Simulation summary

ordered Ta0.5Nb0.5C (space group R-3m)
functional: derived from the RPA on the volume (on r2SCAN's orbitals)
theoretical density from the RPA equilibrium volume: 11.16 g/cm³

Rb2NaAlO3 (space group P-1)
functional: r2SCAN+rVV10
calculated energy band gap: 3.35 eV